α-cristobalite SiO2(101) surface with 4.9 single silanol groups/nm², reaction O-SiH2(NMe2)* + NH3 → O-SiH2(NH2)* + HNMe2 (co-reactant's ligand exchange; following O-H* + SiH2(NMe2)2 → O-SiH2(NMe2)* + HNMe2; the grafted Si is bonded to one O of the surface), lateral cell size 1.63 nm² by transition-state theory on HSE06-D3(BJ)//r2SCAN+rVV10 (remark: r2SCAN+rVV10 missed its lab check on barriers; a higher saddle may lie on the way) → log_10 r for barrier crossing from the gas phase (r in s⁻¹ per unoccupied site, p = 1 Torr, T = 100 °C) -2.5, log_10 r for barrier crossing from the gas phase (r in s⁻¹ per unoccupied site, p = 1 Torr, T = 200 °C) -2.0, log_10 r for barrier crossing from the gas phase (r in s⁻¹ per unoccupied site, p = 1 Torr, T = 300 °C) -1.6, log_10 r for barrier crossing from the gas phase (r in s⁻¹ per unoccupied site, p = 1 Torr, T = 400 °C) -1.3, log10 surface reaction rate constant (s⁻¹, from the adsorbed state, 100 °C) 0.0, log10 surface reaction rate constant (s⁻¹, from the adsorbed state, 200 °C) 2.2